Computed values

Crystal & Symmetry & Functional & B$_{0}$ [GPa] \\
\hline
PtTiO$_{4}$ & Cmmm, No. 65 & r2SCAN meta-GGA & 255 \\
MgHfAgB$_{3}$ & P-3m1, No. 164 & r2SCAN meta-GGA & 141 \\
CaDy2Ta2WN6 & Cmcm & r2SCAN meta-GGA & 260 \\
MoO2 & I4/m & r2SCAN+U & 131 \\
CsRb$_{2}$TlRe$_{4}$Te$_{10}$ & R3, No. 146 & r2SCAN+rVV10 & 18 \\
NaBeP & P6$_{3}$/mmc, No. 194 & r2SCAN+rVV10 & 56 \\
LaY$_{3}$Rh$_{3}$PtSbTe$_{3}$ & P6$_{3}$mc, No. 186 & r2SCAN+rVV10 & 106 \\
Ag$_{2}$CdGeS$_{4}$ & P-42m, No. 111 & r2SCAN meta-GGA & 61 \\
Se$_{3}$S & P3$_{1}$21, No. 152 & r2SCAN+rVV10 & 20 \\
Hf$_{2}$TiPt$_{3}$Zn$_{3}$ & Cmcm, No. 63 & r2SCAN meta-GGA & 171 \\
CaB2O4 & Pbcn & r2SCAN meta-GGA & 84 \\
Mo$_{3}$O$_{7}$F$_{2}$ & Ama2, No. 40 & r2SCAN meta-GGA & 185 \\